First-principles data

Cd₂Cl₃Br (P3m1) by PET-MAD-S 1.6+D3(BJ) (machine-learned potential) -> formation energy -1.37 eV atom⁻¹
Ni₃Co₄Fe₇ (Pm) by DFT-PBEsol -> formation energy 0.02 eV atom⁻¹